Simulation summary

Compound	Space group	System	Functional	Remark	Result
NiAgCu2	R3m, rhombohedral	-	MACE-MPA-0 (machine-learned potential)	-	frequency of the lowest Γ-point optical mode (negative values denote imaginary frequencies) 62.15 1/cm
HfRh6Al5	C2/m, monoclinic	neutral Hf-on-Al antisite defect (Hf_Al) (site 2 of 3), 36-atom supercell, elemental reference states	SCAN	doubtful: it includes the strain energy of another functional's geometry	ΔE_f 0.77 eV